DFT results

We ran r2SCAN+rVV10//rev-vdW-DF2 on the reaction Cu(hfac)(cod)(g) + 21/4 N2O(g) → Cu(s) + cod(g) + 5/4 CF4(g) + 7/2 CO2(g) + 1/4 CO(g) + 21/4 N2(g) + HF(g) (cod: 1,5-cyclooctadiene, hfac: hexafluoroacetylacetonate) (remark: this method missed its lab check, putting depositions too far uphill) and found that its reaction energy (electronic) is -13.67 eV, its ΔG at 200 °C with each gas at 1 bar is -18.36 eV, its ΔG at 300 °C with each gas at 1 bar is -19.25 eV and its ΔG at 400 °C with each gas at 1 bar is -20.14 eV.